Calculated properties

## Co$_{3}$Ni$_{2}$Si$_{10}$ (#12)
AM05 results
electronic density of states near the Fermi level (within about 0.4 eV): 0.228 states/eV per atom

## Ti$_{3}$Ta$_{2}$Si$_{3}$ (#40), silicon-site aluminum (site 3 of 3), 1 in every 12 substituted
DFT-PBEsol results
electronic density of states near the Fermi level (within about 0.4 eV): 0.742 states/eV per atom

## Ca$_{2}$CuO$_{2}$Br$_{2}$, 2D slab
DFT-r2SCAN results
remark: doubtful
electronic density of states near the Fermi level (within about 0.4 eV): 0.113 states/eV per atom

## Zr$_{6}$CN$_{5}$ (#10)
DFT-PBEsol results
electronic density of states near the Fermi level (within about 0.4 eV): 0.302 states/eV per atom

## LaAuAl3 (I4mm), In substituting for Al (4-fold site), 1 in 15
revPBE results
electronic density of states near the Fermi level (within about 0.4 eV): 0.295 states/eV per atom

## vulcanite CuTe (#59)
PBE+D3 results
electronic density of states near the Fermi level (within about 0.4 eV): 0.370 states/eV per atom

## Fe5Si3 (P63/mcm), Mn substituting for Fe (8-fold site), 1 in 20
DFT-r2SCAN results
electronic density of states near the Fermi level (within about 0.4 eV): 0.642 states/eV per atom
DOS spin polarization near E$_{F}$: -56.22 %
total spin moment m$_{s}$ of the cell: 36.46 μB
largest atomic spin magnetic moment: 2.282 μB

## C15 ZrV2 (Fd-3m)
DFT (LDA) results
electronic density of states near the Fermi level (within about 0.4 eV): 1.818 states/eV per atom

## Si$_{3}$Ge$_{2}$Sn (#156), neutral vacancy on the tin sublattice, simulation box of 24 atoms
DFT (LDA) results
electronic density of states near the Fermi level (within about 0.4 eV): 0.268 states/eV per atom

## PbSiGe6 (Amm2)
DFT (LDA) results
electronic density of states near the Fermi level (within about 0.4 eV): 0.099 states/eV per atom
energy of mixing ΔE$_{mix}$ (reference states: SiGe$_{3}$ and PbGe$_{3}$, both in space group Cmcm): 52.61 meV/atom

## MoReS$_{2}$Te$_{2}$ (#44), tellurium-site bromine (next to 1 Mo and 2 Re), 1 in every 8 substituted
DFT-r2SCAN results
electronic density of states near the Fermi level (within about 0.4 eV): 0.312 states/eV per atom

## Ti$_{2}$VCN$_{2}$ (#156), neutral vacancy on the titanium sublattice (next to 6 N), simulation box of 24 atoms
DFT-r2SCAN results
electronic density of states near the Fermi level (within about 0.4 eV): 0.337 states/eV per atom

## BaGe2 (Fddd)
DFT-PBE results
electronic density of states near the Fermi level (within about 0.4 eV): 0.355 states/eV per atom

## TiCl$_{3}$, titanium-site lead in a sheet, doped with 25% lead
DFT (LDA) results
remark: doubtful
electronic density of states near the Fermi level (within about 0.4 eV): 0.506 states/eV per atom
DOS spin polarization near E$_{F}$: 75.55 %

## roaldite (Fe$_{4}$N)
AM05 results
electronic density of states near the Fermi level (within about 0.4 eV): 0.988 states/eV per atom
DOS spin polarization near E$_{F}$: -48.38 %
largest atomic spin magnetic moment: 2.732 μB
experimental value: ordered moment 2 μB (for Fe, face-centre site)

## Ta$_{2}$NbN$_{3}$ (#190), tantalum-site vanadium (6-fold site), doped with 25% vanadium
TPSS results
electronic density of states near the Fermi level (within about 0.4 eV): 0.159 states/eV per atom

## CoNiSi4 (P4/mmm), Ge substituting for Si, 12.5% Ge
DFT-PBEsol results
electronic density of states near the Fermi level (within about 0.4 eV): 0.208 states/eV per atom

## C15 LaRu$_{2}$ (#227), neutral vacancy on the ruthenium sublattice, simulation box of 24 atoms
DFT (LDA) results
electronic density of states near the Fermi level (within about 0.4 eV): 1.316 states/eV per atom

## Ta$_{2}$NbCr$_{3}$N$_{6}$ (#157)
optB86b-vdW results
electronic density of states near the Fermi level (within about 0.4 eV): 0.577 states/eV per atom
DOS spin polarization near E$_{F}$: 2.48 %
largest atomic spin magnetic moment: 1.734 μB

## ordered Hf$_{0.2}$Zr$_{0.4}$Ti$_{0.4}$N (#139)
optB88-vdW results
electronic density of states near the Fermi level (within about 0.4 eV): 0.410 states/eV per atom

## NbSSe (#156), neutral copper interstitial, simulation box of 36 atoms
DFT-PBE results
remark: doubtful
electronic density of states near the Fermi level (within about 0.4 eV): 0.663 states/eV per atom

## LiRh (#187), neutral vacancy on the lithium sublattice, simulation box of 36 atoms
DFT-PBE results
remark: doubtful
electronic density of states near the Fermi level (within about 0.4 eV): 0.716 states/eV per atom

## InW3 (Fm-3m)
DFT-PBE results
electronic density of states near the Fermi level (within about 0.4 eV): 0.822 states/eV per atom
G$_{VRH}$: 48.15 GPa
Young's modulus E in the Hill approximation: 135.1 GPa
frequency of the highest optical mode at Γ in the computed cell: 196.4 cm-1

## Li$_{2}$MgTl (#225)
DFT-PBE results
remark: doubtful
electronic density of states near the Fermi level (within about 0.4 eV): 0.295 states/eV per atom